Computed values

DFT-PBEsol run on O2 Te1 Y2 (space group I4/mmm), +1% biaxial strain in the (110) plane finished: lowest optical phonon at the zone centre (negative if imaginary) = 62.29 cm⁻¹, mean electronic relative permittivity = 7.193, long-wavelength refractive index (mean over directions) = 2.682
DFT-PBEsol run on InScO3 (space group R3m) finished: lowest optical phonon at the zone centre (negative if imaginary) = 109.6 cm⁻¹
DFT-r2SCAN run on K4Na2SbBi (space group P-6m2) finished: lowest optical phonon at the zone centre (negative if imaginary) = 38.04 cm⁻¹
rVV10 run on Ca2CdZnO2S2 (space group P3m1) finished: lowest optical phonon at the zone centre (negative if imaginary) = 56.45 cm⁻¹
PET-OMAD-S (machine-learned potential) run on Al4 La2 Mg1 Zn3 (space group P-4m2) finished: lowest optical phonon at the zone centre (negative if imaginary) = 69.97 cm⁻¹
DFT-r2SCAN run on Al2 Co1 Fe1 Mn2 Rh2 (space group P-4m2) (remark: doubtful: the run may have ended in a false, metastable or unconverged electronic or spin state) finished: lowest optical phonon at the zone centre (negative if imaginary) = -402.4 cm⁻¹
MACE-MPA-0 (machine-learned potential) run on Co5 Ni1 Ru4 (space group P3m1) finished: lowest optical phonon at the zone centre (negative if imaginary) = 46.48 cm⁻¹
rVV10 run on C6H8N2O2 (space group P21/c), at 2 GPa finished: lowest optical phonon at the zone centre (negative if imaginary) = 59.98 cm⁻¹
DFT-PBEsol run on F3 H1 K4 (space group Pm-3m) finished: lowest optical phonon at the zone centre (negative if imaginary) = 86.19 cm⁻¹, mean electronic relative permittivity = 2.210, long-wavelength refractive index (mean over directions) = 1.486, birefringence (extraordinary less ordinary index) = 0.000
DFT-PBEsol run on Ag3 Au2 Pt4 (space group C2/m) finished: lowest optical phonon at the zone centre (negative if imaginary) = 61.05 cm⁻¹
MACE-MPA-0 (machine-learned potential) run on ordered Ta0.5Nb0.5Mo (space group Pmmm) finished: lowest optical phonon at the zone centre (negative if imaginary) = 141.8 cm⁻¹
MACE-MPA-0 (machine-learned potential) run on C4 Cr2 Hf1 Ta1 (space group P2/m) (remark: not the ground state) finished: lowest optical phonon at the zone centre (negative if imaginary) = -85.03 cm⁻¹